* SiO2(101) (α-cristobalite, 4.9 single silanols/nm²), band of the O-H stretch of hydrogen-bonded OH bonded to Si (the higher in wavenumber of 2 such; one mode per cell) at the reacting site after the step Hf-O-H* + InMe3 → Hf-O-InMe2* + CH4 (earlier: HfCl4 binds at O-H and loses Cl as HCl, then H2O replaces the grafted group's Cl with OH, releasing HCl (three times)), 1.6 nm² per periodic cell: r2SCAN+rVV10 (remark: the product may have lower forms) mean length of the stretching bonds 0.981 Å, Cartesian force constant between the bond's two atoms (along the bond) 40.9 eV/Å², hydrogen-bond length from H to O 1.86 Å